| compound | space group | case | method | lowest Γ-point phonon frequency excluding acoustic modes (imaginary reported as negative) [cm-1] |
|---|---|---|---|---|
| TiAg | P4/mmm | - | DFT (LDA) | 169.6 |
| Ba2AgCuS4 | C2/m, No. 12 | on the lattice of Sr2AgCuS4 | PET-OMAD-S (machine-learned potential) | -66.42 |
| AgCr4NiS8 | F-43m, No. 216 | - | PET-OMat-S (machine-learned potential) | 94.07 |
| InTaO4 | Cmmm, No. 65 | on the lattice of GaTaO4 | DFT-PBEsol | -142.7 |
| ZrZnBi | I4/mmm, No. 139 | - | PET-OMat-S (machine-learned potential) | 58.82 |
| V3Ni2 | I4/mmm, No. 139 | +2% uniaxial strain along [001], other dimensions held | DFT-PBEsol | 113.4 |
| Ni3InSn2 | P6/mmm, No. 191 | - | vdW-DF-cx | 76.19 |
| FeNiF6 | R-3, No. 148 | - | DFT-PBEsol | 119.3 |